First-principles data

MACE-MPA-0 (machine-learned potential) gives Pt2Co3Ni3 [C2/m] a polycrystalline transverse sound velocity of 2.964 km/s and a θ_D^el of 425.2 K.
PET-MAD-S 1.6 (machine-learned potential) gives ordered Al0.5Ga0.5As [P4/mmm, #123] a bulk elastic modulus of 84 GPa.
r2SCAN gives a vanadium-on-tantalum substitution in ordered Ta0.5Nb0.5C [R-3m, #166] (1/7 substitution) a substitutional energy of 0.47 eV.
PBE+D3(BJ) predicts that wurtzite CdSe [P63mc, #186] (remark: doubtful: it includes the strain energy of another functional's geometry) has an E_f of -0.55 eV per atom. When it is measured, the formation enthalpy is -136 kJ/mol (α (hexagonal), 298 K).
LDA gives a neutral oxygen interstitial (O(i)) in LaPd2Ge2 [I4/mmm, #139] (calculated in a cell of 25 atoms) a DOS within ~0.4 eV of E_F of 0.520 states/eV per atom.
PBEsol gives a neutral Mg vacancy in Mg2PtSi [P63/mmc] (32-atom cell) a DOS within ~0.4 eV of E_F of 0.185 states/eV per atom.
HSE06 gives a zinc-on-indium substitution (ZnIn) (site 1 of 2) in ScIn2Al3N6 [P3m1, #156] (1/6 substitution) (remark: doubtful: the moment doesn't fit the electron count, so bands are partly filled on this k-mesh) a theoretical largest energy gap near the Fermi level of 1.212 eV, a theoretical energy gap between occupied and unoccupied states of 0.000 eV, a total magnetization of the cell of 0.775 μ_B and a maximum site-projected spin moment of 0.195 μ_B.
LDA predicts that In substituting for Zn (site 5 of 6) in Zn6S5Te [Cm] (1 in 12) (remark: doubtful) has a total magnetization of the cell of 0.002 μ_B and a maximum site-projected spin moment of 0.000 μ_B.
r2SCAN gives GaAlPN [Pmm2] (remark: doubtful) a DOS within ~0.4 eV of E_F of 0.033 states/eV per atom.
r2SCAN predicts that the (001) surface of RuCo5 [P2/m] (6.2 Å film) has a total magnetic moment per atom of 1.72 Bohr magnetons per atom.
PBE gives a (110)-oriented CsLaSi4 surface [C2221, #20] (thickness t = 6.7 Å) (remark: doubtful: it includes the strain energy of another functional's geometry) a surface energy of 0.07 J/m^2.
PET-OMat-S (machine-learned potential) gives the (0001) surface of D019 Fe3Ga [P63/mmc] (4.1 Å film) a surface energy of 1.75 J/m^2.
LDA gives a (11-20)-oriented V2CO surface [R-3m, #166] (thickness t = 8.7 Å) a DOS within ~0.2 eV of E_F of 0.658 states/eV per atom.
PBE gives the (001) surface of GeSiO4 [P21/c] (9.4 Å film) a surface energy of 1.44 J/m^2.
LDA predicts that a gallium-on-tin substitution (GaSn) (site 3 of 3) in Sn3PtSe8 [P2/m, #10] (1/6 substitution) (remark: doubtful: it includes the strain energy of another functional's geometry) has a substitutional energy of -0.10 eV.
RPBE gives a (001)-oriented CoCu5 surface [P2/m, #10] (thickness t = 12.4 Å) a DOS within ~0.2 eV of E_F of 0.694 states/eV per atom, a near-E_F spin polarization of -51.54 % and a maximum site-projected spin moment of 1.452 μ_B.